First-principles data

Task: estimate the HSE06 hybrid DFT result for Ga₂GeSe [I4̄2d].
Answer: calculated least direct gap 1.20 eV